First-principles data

Formula  Symmetry  Method  Remark  Result  lab value
cubic silicon(110) with a cubic zinc sulfide (110) overlayer  -  r2SCAN+rVV10 with HSE06 band edges  -  valence band step from Si to ZnS -1.61 eV; conduction band step from Si to ZnS 0.676 eV  the interface of Si with ZnS: valence band offset 0.7 eV (in size, (111) face)
cubic calcium oxide (100)/orthorhombic GeAsSe(001) stack  -  r2SCAN+rVV10  -  W_sep 0.346 J m⁻²; smallest cross-interface atomic separation 2.99 Å; interface dipole potential -0.475 eV  -
cubic aluminum phosphide (110)/trigonal CaMg2As2(0001) stack  -  r2SCAN+rVV10  -  W_sep 0.903 J m⁻²; smallest cross-interface atomic separation 2.45 Å; interface dipole potential 1.62 eV  -
Cmce Ga(111) on P-1 In4Sn3O12(001), fit 2  -  r2SCAN+rVV10  -  smallest cross-interface atomic separation 1.88 Å; interface dipole potential -0.702 eV  -
Co2Fe3Mn3Ni4  #99  DFT-r2SCAN  -  atomic volume 12 Å^3/atom  -
amorphous Si0.6Al0.4O1.8 on GaN  -  DFT-r2SCAN  a learned potential made the glass  dielectric film density 2.33 g cm⁻³; ε_inf (insulator) 2.23  -
interface of In0.5625Ga0.4375As with Al0.6875Ga0.3125As0.375Sb0.625, (001) orientation, at the in-plane lattice constant of InP  -  HSE06 + SOC  -  conduction band step from In0.5625Ga0.4375As to Al0.6875Ga0.3125As0.375Sb0.625 1.04 eV; valence band step from Al0.6875Ga0.3125As0.375Sb0.625 to In0.5625Ga0.4375As -0.247 eV; calculated energy gap of In0.5625Ga0.4375As 0.601 eV; calculated energy gap of Al0.6875Ga0.3125As0.375Sb0.625 1.39 eV  -
Fm-3m La(100) on Fm-3m LiF(100)  -  r2SCAN+rVV10  -  smallest cross-interface atomic separation 3.05 Å; interface dipole potential 1.26 eV  -